First-principles data

- Y2Pd2Cu3(100) surface (C2/m, No. 12), 13.3-Å-thick slab: r2SCAN meta-GGA DOS within ~0.2 eV of E_F 0.480 states/eV per atom
- BaLa2Co (R-3m, No. 166): vdW-DF2 DOS within ~0.2 eV of E_F 0.929 states/eV per atom, mean carrier speed at the Fermi energy 3.036 10⁵ m/s
- Mg3Y3Pt2Al (P-62m, No. 189): HSE06 hybrid DFT DOS within ~0.2 eV of E_F 0.579 states/eV per atom
- Y5Fe2(100) surface (C2/c, No. 15), 7.7-Å-thick slab: DFT (PBEsol) DOS within ~0.2 eV of E_F 1.134 states/eV per atom